DFT results

Q: What does HSE06 give for the hafnium–titanium complex (HfZr–TiZr) in monoclinic O2Zr (No. 14) (q = -1, S = 1/2, approximately C1 symmetry)?
A: The integrated spin density summed over all Hf sites is 0.00 electrons, the integrated spin density summed over all O sites is 0.07 electrons, the integrated spin density summed over all Ti sites is 0.90 electrons and the integrated spin density summed over all Zr sites is 0.02 electrons.

Task: estimate the r2SCAN on HSE06 geometries result for the magnesium–tin complex (MgHf–SnHf) in monoclinic HfO2 (No. 14) (q = -1, S = 1/2, approximately C1 symmetry) (remark: this charge is never the stable one).
Answer: integrated spin density summed over all Hf sites -0.02 electrons, integrated spin density summed over all Mg sites 0.00 electrons, integrated spin density summed over all O sites 1.03 electrons and integrated spin density summed over all Sn sites -0.01 electrons